Calculated properties

At the PBEsol level, Se-site As (AsSe) (site 2 of 3) in Mg2CdSe3 [Cc, no. 9] (on 1 of 18 sublattice sites) shows a theoretical maximum bandgap in the neighbourhood of the Fermi energy of 1.287 eV and a theoretical energy gap between occupied and unoccupied states of 0.000 eV.

According to HSE06, P-site Te (TeP) in B2NP [Pmc21, no. 26] (on 1 of 16 sublattice sites) has a theoretical maximum bandgap in the neighbourhood of the Fermi energy of 1.521 eV and a theoretical energy gap between occupied and unoccupied states of 0.000 eV.